Computed values

crystal, symmetry, case, method, result
Zr₄N₅, I4/m, "(100)-oriented surface, 14.4 Å slab", r2SCAN, surface energy 1.47 J/m²
Co₆Pd, R3̄m, -, AM05, density of states within about 0.4 eV of the Fermi level 1.132 states/eV per atom; spin polarisation near the Fermi level -67.07 %; largest spin moment on one atom 1.744 μB
Sc₆PtCu₅, Cmmm, -, HSE06, density of states within about 0.4 eV of the Fermi level 0.527 states/eV per atom
NbS, P-3m1, "F substituting for S, 1 in 18", PBEsol, substitution energy -0.15 eV